Simulation summary

[r²SCAN] Ge1 Hf2 N1 (P6₃/mmc, hexagonal), under biaxial strain of +1.2% in the (0001) plane: near-Fermi-level density of states (DOS, window half-width ≈ 0.2 eV) = 0.357 states/eV per atom, average in-plane stress (tensile positive) = 2.499 GPa
[r²SCAN] Hf2Ta2CN3 (P3m1), on the lattice of Hf2Zr2CN3: near-Fermi-level density of states (DOS, window half-width ≈ 0.2 eV) = 0.353 states/eV per atom
[rVV10] AgCuBr6 (R-3): near-Fermi-level density of states (DOS, window half-width ≈ 0.2 eV) = 1.132 states/eV per atom
[SCAN] Ge1 Ir1 Pd1 (P4/nmm, tetragonal): near-Fermi-level density of states (DOS, window half-width ≈ 0.2 eV) = 0.628 states/eV per atom
[GGA-PBEsol] Ti2AlC MAX phase (P63/mmc): near-Fermi-level density of states (DOS, window half-width ≈ 0.2 eV) = 0.336 states/eV per atom
[r2SCAN+rVV10] Zr2CoSi2 (Immm), on the lattice of Zr2PdSi2: near-Fermi-level density of states (DOS, window half-width ≈ 0.2 eV) = 0.657 states/eV per atom
[GGA-PBEsol] Al3 Ir2 Rh1 (Cmmm, orthorhombic), (001) plane strained biaxially by +2%, remaining dimensions unchanged: near-Fermi-level density of states (DOS, window half-width ≈ 0.2 eV) = 0.375 states/eV per atom, strain energy Es = 16.85 meV atom⁻¹, average in-plane stress (tensile positive) = 9.490 GPa
[vdW-DF2] Y2SnAlC (P4/mmm): near-Fermi-level density of states (DOS, window half-width ≈ 0.2 eV) = 0.529 states/eV per atom